Calculated properties

PET-MAD-S 1.6 (machine-learned potential) gives As substituting for Te in Cd2HgSeTe2 [C2] (1 in 8) an energy of substitution of 0.93 eV. hybrid DFT (HSE06) gives iron substituting for selenium (Fe(Se)) (site 1 of 2) in β-SeO2 (25% Fe-doped) a theoretical maximum bandgap in the neighbourhood of the Fermi energy of 1.940 eV, a theoretical highest occupied to lowest unoccupied eigenvalue gap of 1.940 eV, a total magnetization of the cell of 4 Bohr magnetons and a maximum local spin moment of 3.235 Bohr magnetons. mBEEF predicts that CeFe2P2(100) surface [I4/mmm, no. 139] (7.6 Å thick film) has a near-Fermi-level density of states (DOS, window half-width ≈ 0.2 eV) of 1.128 states/eV per atom. PET-OMat-S (machine-learned potential) predicts that tellurium substituting for selenium (Te(Se)) (site 3 of 4) in Nb2WReSe8 [Pmm2, no. 25] (site fraction 1/16) (remark: doubtful: it includes the strain energy of another functional's geometry) has an energy of substitution of 0.46 eV. DFT-PBEsol gives clinopyroxene NaFeGe2O6(001) surface (7.9 Å thick film) (remark: not the ground state) a maximum local spin moment of 3.714 Bohr magnetons. DFT-PBEsol gives SrPtGe3 [I4mm, no. 107] a theoretical Eg of 0.00 eV. Experimentally, SrPtGe3 (I4mm) has a band gap of 0 eV (BaNiSn3 type, a metal, no gap). hybrid DFT (HSE06) gives the (311) surface of CaTl3 [Pm-3m] (8.6 Å film) (remark: doubtful: it includes the strain energy of another functional's geometry) a surface formation energy of 0.48 J m-2. DFT (LDA) gives zinc substituting for magnesium (Zn(Mg)) in AlB2-type MgB2 [P6/mmm, no. 191] (site fraction 1/24) (remark: doubtful: it includes the strain energy of another functional's geometry) an energy of substitution of 1.11 eV. hybrid DFT (HSE06) predicts that LiNi2Cu9 [P-3m1] has an atomic volume of 11.7 Å3/atom. PBEsol0 gives triclinic CaGe2O5 a theoretical maximum bandgap in the neighbourhood of the Fermi energy of 5.555 eV and a theoretical highest occupied to lowest unoccupied eigenvalue gap of 5.555 eV. BEEF-vdW predicts that Ba2La4Sb3O2(101) surface [I4/mmm, no. 139] (4.8 Å thick film) has a theoretical Eg of 0.00 eV. DFT (r2SCAN) gives Ni2Si(10-10) surface [P-62m, no. 189] (5.5 Å thick film) a theoretical Eg of 0.00 eV. As measured, bulk Ni2Si (Pnma) has a band gap of 0 eV (metallic, no gap). SevenNet-0 (machine-learned potential) predicts that MgCu2Zn3O6 [P31m, no. 157] has a ΔHf of -1.29 eV per atom. r2SCAN+rVV10 predicts that a neutral interstitial fluorine atom (F(i)) in La2H2Cl3I [P3m1, no. 156] (32 atoms per supercell) (remark: doubtful) has a total magnetization of the cell of 1 Bohr magnetons and a maximum local spin moment of 0.271 Bohr magnetons. DFT (r2SCAN) gives a (100) film of SrLa4Pt4 (about 10 Å thick (on the ordered crystal's own axes), with Y for the outermost La) a theoretical Eg of 0.00 eV. hybrid DFT (HSE06) predicts that the (101) surface of Ru2NiAl3 [P4/mmm] (8.4 Å film) has a theoretical Eg of 0.00 eV. optB88-vdW gives As substituting for Se (site 9 of 10) in TaTi2Sn2Se10 [P3m1] (1 in 30) (remark: doubtful: it includes the strain energy of another functional's geometry) an energy of substitution of 1.28 eV. hybrid DFT (HSE06) predicts that a neutral gallium vacancy defect (Vac(Ga)) in ZrAuGa2 [P4/mmm, no. 123] (32-atom cell, μi = μi(pure element)) (remark: doubtful: it includes the strain energy of another functional's geometry) has an E_f of 1.78 eV. MACE-MPA-0 (machine-learned potential) gives Co6NiCu3 [P3m1, no. 156] a B0 of 169 GPa. rev-vdW-DF2 gives a two-dimensional (2D) nanosheet of AlIn2Se3 [P1, no. 1] (1L) an E_vac − E_VBM of 6.18 eV. hybrid DFT (HSE06) gives iodine substituting for sulfur (I(S)) (site 2 of 3) in gamma-Li3PS4 (site fraction 1/16) an energy of substitution of 1.42 eV. DFT (LDA) gives the (0001) surface of Rh3Pt [P63/mmc] (8.8 Å film) a vacuum work function of 5.76 eV. hybrid DFT (HSE06) predicts that BaAgBiTe3(010) surface [P21/m, no. 11] (9.0 Å thick film) has an electron affinity (EA) of 3.41 eV. r2SCAN+rVV10 gives a neutral F interstitial in FrTl2F7 [Cmmm] (30-atom cell) a total magnetization of the cell of 1 Bohr magnetons and a maximum local spin moment of 0.613 Bohr magnetons.